1. B20 GaPt, r2SCAN-relaxed structure: LAK + Boltzmann transport with a constant mean free path (remark: not checked against measurements) transverse orbital magnetoresistance Δρ/ρ (averaged over three axes, with field times mean free path at 100 T nm) 1.8 %, transverse orbital magnetoresistance Δρ/ρ (averaged over three axes, with field times mean free path at 1000 T nm) 79 %, longitudinal orbital magnetoresistance Δρ/ρ (averaged over three axes, with field times mean free path at 100 T nm) 0.37 %, longitudinal orbital magnetoresistance Δρ/ρ (averaged over three axes, with field times mean free path at 1000 T nm) 9.5 %
2. La2C3 (I-43d), r2SCAN structure: PBEsol + Boltzmann transport with a constant mean free path (remark: not checked against measurements) transverse orbital magnetoresistance Δρ/ρ (averaged over three axes, with field times mean free path at 100 T nm) 3.5 %, transverse orbital magnetoresistance Δρ/ρ (averaged over three axes, with field times mean free path at 1000 T nm) 84 %, longitudinal orbital magnetoresistance Δρ/ρ (averaged over three axes, with field times mean free path at 100 T nm) 1.3 %, longitudinal orbital magnetoresistance Δρ/ρ (averaged over three axes, with field times mean free path at 1000 T nm) 21 %
3. RbTe2O6 (Fd-3m), r2SCAN-relaxed structure: HSE06 + Boltzmann transport with a constant mean free path (remark: not checked against measurements; its Fermi surface is small, so slight doping could change this greatly) transverse orbital magnetoresistance Δρ/ρ (averaged over three axes, with field times mean free path at 100 T nm) 9.5 %, transverse orbital magnetoresistance Δρ/ρ (averaged over three axes, with field times mean free path at 1000 T nm) 320 %, longitudinal orbital magnetoresistance Δρ/ρ (averaged over three axes, with field times mean free path at 100 T nm) 1.1 %, longitudinal orbital magnetoresistance Δρ/ρ (averaged over three axes, with field times mean free path at 1000 T nm) 10 %
4. CaCu5-type Cu5Y, r2SCAN-relaxed structure: r2SCAN + SOC + Boltzmann transport with a constant mean free path (remark: not checked against measurements) transverse orbital magnetoresistance Δρ/ρ (averaged over three axes, with field times mean free path at 100 T nm) 2.9 %, transverse orbital magnetoresistance Δρ/ρ (averaged over three axes, with field times mean free path at 1000 T nm) 54 %, longitudinal orbital magnetoresistance Δρ/ρ (averaged over three axes, with field times mean free path at 100 T nm) 1.3 %, longitudinal orbital magnetoresistance Δρ/ρ (averaged over three axes, with field times mean free path at 1000 T nm) 20 %
5. SnPdY (Pnma), r2SCAN-relaxed structure, b < a < c: PBEsol + Boltzmann transport with a constant mean free path (remark: not checked against measurements) transverse orbital magnetoresistance Δρ/ρ (averaged over three axes, with field times mean free path at 100 T nm) 2.4 %, transverse orbital magnetoresistance Δρ/ρ (averaged over three axes, with field times mean free path at 1000 T nm) 49 %, longitudinal orbital magnetoresistance Δρ/ρ (averaged over three axes, with field times mean free path at 100 T nm) 1.4 %, longitudinal orbital magnetoresistance Δρ/ρ (averaged over three axes, with field times mean free path at 1000 T nm) 26 %
6. C49 hafnium disilicide, r2SCAN-optimized geometry with lattice parameters c < a < b: PBEsol + Boltzmann transport with a constant mean free path (remark: not checked against measurements) transverse orbital magnetoresistance Δρ/ρ (averaged over three axes, with field times mean free path at 100 T nm) 1.9 %, transverse orbital magnetoresistance Δρ/ρ (averaged over three axes, with field times mean free path at 1000 T nm) 54 %, longitudinal orbital magnetoresistance Δρ/ρ (averaged over three axes, with field times mean free path at 100 T nm) 1.2 %, longitudinal orbital magnetoresistance Δρ/ρ (averaged over three axes, with field times mean free path at 1000 T nm) 28 %
7. Pd3Ca2Ge (R-3m), r2SCAN-relaxed structure: HSE06 + Boltzmann transport with a constant mean free path (remark: not checked against measurements) transverse orbital magnetoresistance Δρ/ρ (averaged over three axes, with field times mean free path at 100 T nm) 2.8 %, transverse orbital magnetoresistance Δρ/ρ (averaged over three axes, with field times mean free path at 1000 T nm) 60 %, longitudinal orbital magnetoresistance Δρ/ρ (averaged over three axes, with field times mean free path at 100 T nm) 1.5 %, longitudinal orbital magnetoresistance Δρ/ρ (averaged over three axes, with field times mean free path at 1000 T nm) 26 %
8. AuCu3-type Ga3Lu, r2SCAN-relaxed structure: r2SCAN + SOC + Boltzmann transport with a constant mean free path (remark: not checked against measurements) transverse orbital magnetoresistance Δρ/ρ (averaged over three axes, with field times mean free path at 100 T nm) 1.5 %, transverse orbital magnetoresistance Δρ/ρ (averaged over three axes, with field times mean free path at 1000 T nm) 37 %, longitudinal orbital magnetoresistance Δρ/ρ (averaged over three axes, with field times mean free path at 100 T nm) 1.1 %, longitudinal orbital magnetoresistance Δρ/ρ (averaged over three axes, with field times mean free path at 1000 T nm) 22 %
9. YPd2In (Fm-3m), r2SCAN structure: HSE06 + Boltzmann transport with a constant mean free path (remark: not checked against measurements; the lattice has imaginary phonons at 295 K in one or more functionals) transverse orbital magnetoresistance Δρ/ρ (averaged over three axes, with field times mean free path at 100 T nm) 1.2 %, transverse orbital magnetoresistance Δρ/ρ (averaged over three axes, with field times mean free path at 1000 T nm) 33 %, longitudinal orbital magnetoresistance Δρ/ρ (averaged over three axes, with field times mean free path at 100 T nm) 0.49 %, longitudinal orbital magnetoresistance Δρ/ρ (averaged over three axes, with field times mean free path at 1000 T nm) 12 %
10. AlLu2Si2 (Immm), r²SCAN geometry, a < b < c setting: PBEsol + Boltzmann transport with a constant mean free path (remark: not checked against measurements) transverse orbital magnetoresistance Δρ/ρ (averaged over three axes, with field times mean free path at 100 T nm) 1.3 %, transverse orbital magnetoresistance Δρ/ρ (averaged over three axes, with field times mean free path at 1000 T nm) 37 %, longitudinal orbital magnetoresistance Δρ/ρ (averaged over three axes, with field times mean free path at 100 T nm) 0.56 %, longitudinal orbital magnetoresistance Δρ/ρ (averaged over three axes, with field times mean free path at 1000 T nm) 13 %
11. RuLu (Pm-3m), r2SCAN-relaxed structure: r2SCAN + SOC + Boltzmann transport with a constant mean free path (remark: not checked against measurements) transverse orbital magnetoresistance Δρ/ρ (averaged over three axes, with field times mean free path at 100 T nm) 0.67 %, transverse orbital magnetoresistance Δρ/ρ (averaged over three axes, with field times mean free path at 1000 T nm) 21 %, longitudinal orbital magnetoresistance Δρ/ρ (averaged over three axes, with field times mean free path at 100 T nm) 0.25 %, longitudinal orbital magnetoresistance Δρ/ρ (averaged over three axes, with field times mean free path at 1000 T nm) 7.7 %
12. Cu3Pt9B5 (P-62m), r2SCAN-relaxed structure: LAK + Boltzmann transport with a constant mean free path (remark: not checked against measurements) transverse orbital magnetoresistance Δρ/ρ (averaged over three axes, with field times mean free path at 100 T nm) 1.7 %, transverse orbital magnetoresistance Δρ/ρ (averaged over three axes, with field times mean free path at 1000 T nm) 61 %, longitudinal orbital magnetoresistance Δρ/ρ (averaged over three axes, with field times mean free path at 100 T nm) 0.66 %, longitudinal orbital magnetoresistance Δρ/ρ (averaged over three axes, with field times mean free path at 1000 T nm) 22 %
13. IrYSi (Pnma), r2SCAN-relaxed structure, b < a < c: HSE06 + Boltzmann transport with a constant mean free path (remark: not checked against measurements) transverse orbital magnetoresistance Δρ/ρ (averaged over three axes, with field times mean free path at 100 T nm) 0.62 %, transverse orbital magnetoresistance Δρ/ρ (averaged over three axes, with field times mean free path at 1000 T nm) 34 %, longitudinal orbital magnetoresistance Δρ/ρ (averaged over three axes, with field times mean free path at 100 T nm) 0.24 %, longitudinal orbital magnetoresistance Δρ/ρ (averaged over three axes, with field times mean free path at 1000 T nm) 8.5 %
14. Ag2La (Imma), r²SCAN geometry, a < b < c setting: LAK + Boltzmann transport with a constant mean free path (remark: not checked against measurements) transverse orbital magnetoresistance Δρ/ρ (averaged over three axes, with field times mean free path at 100 T nm) 2.6 %, transverse orbital magnetoresistance Δρ/ρ (averaged over three axes, with field times mean free path at 1000 T nm) 67 %, longitudinal orbital magnetoresistance Δρ/ρ (averaged over three axes, with field times mean free path at 100 T nm) 0.90 %, longitudinal orbital magnetoresistance Δρ/ρ (averaged over three axes, with field times mean free path at 1000 T nm) 19 %
15. BiPbPd2 (Cm), r2SCAN-optimized geometry with lattice parameters c < a < b: r2SCAN + SOC + Boltzmann transport with a constant mean free path (remark: not checked against measurements) transverse orbital magnetoresistance Δρ/ρ (averaged over three axes, with field times mean free path at 100 T nm) 2.4 %, transverse orbital magnetoresistance Δρ/ρ (averaged over three axes, with field times mean free path at 1000 T nm) 50 %, longitudinal orbital magnetoresistance Δρ/ρ (averaged over three axes, with field times mean free path at 100 T nm) 1.1 %, longitudinal orbital magnetoresistance Δρ/ρ (averaged over three axes, with field times mean free path at 1000 T nm) 23 %
16. Be5Sc (P6/mmm), r2SCAN-relaxed structure: LAK + Boltzmann transport with a constant mean free path (remark: not checked against measurements) transverse orbital magnetoresistance Δρ/ρ (averaged over three axes, with field times mean free path at 100 T nm) 1.5 %, transverse orbital magnetoresistance Δρ/ρ (averaged over three axes, with field times mean free path at 1000 T nm) 34 %, longitudinal orbital magnetoresistance Δρ/ρ (averaged over three axes, with field times mean free path at 100 T nm) 0.63 %, longitudinal orbital magnetoresistance Δρ/ρ (averaged over three axes, with field times mean free path at 1000 T nm) 14 %
17. La2Ni5B4 (C2/m), r2SCAN structure, axes b < c < a: PBEsol + Boltzmann transport with a constant mean free path (remark: not checked against measurements) transverse orbital magnetoresistance Δρ/ρ (averaged over three axes, with field times mean free path at 100 T nm) 1.2 %, transverse orbital magnetoresistance Δρ/ρ (averaged over three axes, with field times mean free path at 1000 T nm) 35 %, longitudinal orbital magnetoresistance Δρ/ρ (averaged over three axes, with field times mean free path at 100 T nm) 0.60 %, longitudinal orbital magnetoresistance Δρ/ρ (averaged over three axes, with field times mean free path at 1000 T nm) 20 %
18. Ga4NiY (Cmcm), at the r2SCAN equilibrium geometry, lattice constants ordered a < c < b: r2SCAN + SOC + Boltzmann transport with a constant mean free path (remark: not checked against measurements) transverse orbital magnetoresistance Δρ/ρ (averaged over three axes, with field times mean free path at 100 T nm) 3.1 %, transverse orbital magnetoresistance Δρ/ρ (averaged over three axes, with field times mean free path at 1000 T nm) 58 %, longitudinal orbital magnetoresistance Δρ/ρ (averaged over three axes, with field times mean free path at 100 T nm) 1.2 %, longitudinal orbital magnetoresistance Δρ/ρ (averaged over three axes, with field times mean free path at 1000 T nm) 18 %
19. niobium digermanide (P6222), r2SCAN-relaxed structure: r2SCAN + SOC + Boltzmann transport with a constant mean free path (remark: not checked against measurements) transverse orbital magnetoresistance Δρ/ρ (averaged over three axes, with field times mean free path at 100 T nm) 1.3 %, transverse orbital magnetoresistance Δρ/ρ (averaged over three axes, with field times mean free path at 1000 T nm) 40 %, longitudinal orbital magnetoresistance Δρ/ρ (averaged over three axes, with field times mean free path at 100 T nm) 0.63 %, longitudinal orbital magnetoresistance Δρ/ρ (averaged over three axes, with field times mean free path at 1000 T nm) 18 %
20. ordered Mg0.5Zn0.5Ag (Fm-3m), r2SCAN-relaxed structure: PBEsol + Boltzmann transport with a constant mean free path (remark: not checked against measurements) transverse orbital magnetoresistance Δρ/ρ (averaged over three axes, with field times mean free path at 100 T nm) 0.81 %, transverse orbital magnetoresistance Δρ/ρ (averaged over three axes, with field times mean free path at 1000 T nm) 22 %, longitudinal orbital magnetoresistance Δρ/ρ (averaged over three axes, with field times mean free path at 100 T nm) 0.28 %, longitudinal orbital magnetoresistance Δρ/ρ (averaged over three axes, with field times mean free path at 1000 T nm) 9.9 %
21. Ga2NiSc (Cmcm), at the r2SCAN equilibrium geometry, lattice constants ordered a < c < b: r2SCAN + Boltzmann transport with a constant mean free path (remark: not checked against measurements) transverse orbital magnetoresistance Δρ/ρ (averaged over three axes, with field times mean free path at 100 T nm) 1.2 %, transverse orbital magnetoresistance Δρ/ρ (averaged over three axes, with field times mean free path at 1000 T nm) 26 %, longitudinal orbital magnetoresistance Δρ/ρ (averaged over three axes, with field times mean free path at 100 T nm) 0.34 %, longitudinal orbital magnetoresistance Δρ/ρ (averaged over three axes, with field times mean free path at 1000 T nm) 8.3 %
22. PtNbSi (Pnma), r2SCAN-relaxed structure, b < a < c: r2SCAN + SOC + Boltzmann transport with a constant mean free path (remark: not checked against measurements) transverse orbital magnetoresistance Δρ/ρ (averaged over three axes, with field times mean free path at 100 T nm) 3.6 %, transverse orbital magnetoresistance Δρ/ρ (averaged over three axes, with field times mean free path at 1000 T nm) 86 %, longitudinal orbital magnetoresistance Δρ/ρ (averaged over three axes, with field times mean free path at 100 T nm) 1.4 %, longitudinal orbital magnetoresistance Δρ/ρ (averaged over three axes, with field times mean free path at 1000 T nm) 24 %
23. In2AuCa (Cmcm), at the r2SCAN equilibrium geometry, lattice constants ordered a < c < b: r2SCAN + SOC + Boltzmann transport with a constant mean free path (remark: not checked against measurements) transverse orbital magnetoresistance Δρ/ρ (averaged over three axes, with field times mean free path at 100 T nm) 1.7 %, transverse orbital magnetoresistance Δρ/ρ (averaged over three axes, with field times mean free path at 1000 T nm) 41 %, longitudinal orbital magnetoresistance Δρ/ρ (averaged over three axes, with field times mean free path at 100 T nm) 0.53 %, longitudinal orbital magnetoresistance Δρ/ρ (averaged over three axes, with field times mean free path at 1000 T nm) 12 %
24. Sr2Au6Zn3 (R-3c), r2SCAN structure: PBEsol + Boltzmann transport with a constant mean free path (remark: not checked against measurements) transverse orbital magnetoresistance Δρ/ρ (averaged over three axes, with field times mean free path at 100 T nm) 7.4 %, transverse orbital magnetoresistance Δρ/ρ (averaged over three axes, with field times mean free path at 1000 T nm) 120 %, longitudinal orbital magnetoresistance Δρ/ρ (averaged over three axes, with field times mean free path at 100 T nm) 4.1 %, longitudinal orbital magnetoresistance Δρ/ρ (averaged over three axes, with field times mean free path at 1000 T nm) 54 %
25. Cs7O (P-6m2), r2SCAN-relaxed structure: PBEsol + Boltzmann transport with a constant mean free path (remark: not checked against measurements) transverse orbital magnetoresistance Δρ/ρ (averaged over three axes, with field times mean free path at 100 T nm) 15 %, transverse orbital magnetoresistance Δρ/ρ (averaged over three axes, with field times mean free path at 1000 T nm) 210 %, longitudinal orbital magnetoresistance Δρ/ρ (averaged over three axes, with field times mean free path at 100 T nm) 7.5 %, longitudinal orbital magnetoresistance Δρ/ρ (averaged over three axes, with field times mean free path at 1000 T nm) 59 %
26. BaNi12B6 (R-3m), r2SCAN structure: r2SCAN + Boltzmann transport with a constant mean free path (remark: not checked against measurements) transverse orbital magnetoresistance Δρ/ρ (averaged over three axes, with field times mean free path at 100 T nm) 2.5 %, transverse orbital magnetoresistance Δρ/ρ (averaged over three axes, with field times mean free path at 1000 T nm) 49 %, longitudinal orbital magnetoresistance Δρ/ρ (averaged over three axes, with field times mean free path at 100 T nm) 1.1 %, longitudinal orbital magnetoresistance Δρ/ρ (averaged over three axes, with field times mean free path at 1000 T nm) 20 %
27. MoPt2-type Pt2W, r²SCAN geometry, a < b < c setting: r2SCAN + Boltzmann transport with a constant mean free path (remark: not checked against measurements) transverse orbital magnetoresistance Δρ/ρ (averaged over three axes, with field times mean free path at 100 T nm) 0.61 %, transverse orbital magnetoresistance Δρ/ρ (averaged over three axes, with field times mean free path at 1000 T nm) 25 %, longitudinal orbital magnetoresistance Δρ/ρ (averaged over three axes, with field times mean free path at 100 T nm) 0.37 %, longitudinal orbital magnetoresistance Δρ/ρ (averaged over three axes, with field times mean free path at 1000 T nm) 13 %
28. La3Li4Ge4 (Immm), r²SCAN geometry, a < b < c setting: r2SCAN + SOC + Boltzmann transport with a constant mean free path (remark: not checked against measurements) transverse orbital magnetoresistance Δρ/ρ (averaged over three axes, with field times mean free path at 100 T nm) 2.5 %, transverse orbital magnetoresistance Δρ/ρ (averaged over three axes, with field times mean free path at 1000 T nm) 58 %, longitudinal orbital magnetoresistance Δρ/ρ (averaged over three axes, with field times mean free path at 100 T nm) 0.86 %, longitudinal orbital magnetoresistance Δρ/ρ (averaged over three axes, with field times mean free path at 1000 T nm) 16 %
29. LaMg2Pd (Cmcm), r2SCAN structure, axes a < c < b: LAK + Boltzmann transport with a constant mean free path (remark: not checked against measurements) transverse orbital magnetoresistance Δρ/ρ (averaged over three axes, with field times mean free path at 100 T nm) 4.2 %, transverse orbital magnetoresistance Δρ/ρ (averaged over three axes, with field times mean free path at 1000 T nm) 96 %, longitudinal orbital magnetoresistance Δρ/ρ (averaged over three axes, with field times mean free path at 100 T nm) 2.4 %, longitudinal orbital magnetoresistance Δρ/ρ (averaged over three axes, with field times mean free path at 1000 T nm) 30 %
30. Ni2MgP (Pnma), r²SCAN geometry, cell setting with c < b < a: HSE06 + Boltzmann transport with a constant mean free path (remark: not checked against measurements) transverse orbital magnetoresistance Δρ/ρ (averaged over three axes, with field times mean free path at 100 T nm) 4.3 %, transverse orbital magnetoresistance Δρ/ρ (averaged over three axes, with field times mean free path at 1000 T nm) 86 %, longitudinal orbital magnetoresistance Δρ/ρ (averaged over three axes, with field times mean free path at 100 T nm) 1.9 %, longitudinal orbital magnetoresistance Δρ/ρ (averaged over three axes, with field times mean free path at 1000 T nm) 29 %
31. fcc calcium, r2SCAN-relaxed structure: HSE06 + Boltzmann transport with a constant mean free path (remark: not checked against measurements) transverse orbital magnetoresistance Δρ/ρ (averaged over three axes, with field times mean free path at 100 T nm) 1.5 %, transverse orbital magnetoresistance Δρ/ρ (averaged over three axes, with field times mean free path at 1000 T nm) 42 %, longitudinal orbital magnetoresistance Δρ/ρ (averaged over three axes, with field times mean free path at 100 T nm) 1.3 %, longitudinal orbital magnetoresistance Δρ/ρ (averaged over three axes, with field times mean free path at 1000 T nm) 33 %
32. HfNi2Sb (P63/mmc), r2SCAN-relaxed structure: r2SCAN + Boltzmann transport with a constant mean free path (remark: not checked against measurements) transverse orbital magnetoresistance Δρ/ρ (averaged over three axes, with field times mean free path at 100 T nm) 1.5 %, transverse orbital magnetoresistance Δρ/ρ (averaged over three axes, with field times mean free path at 1000 T nm) 35 %, longitudinal orbital magnetoresistance Δρ/ρ (averaged over three axes, with field times mean free path at 100 T nm) 0.44 %, longitudinal orbital magnetoresistance Δρ/ρ (averaged over three axes, with field times mean free path at 1000 T nm) 11 %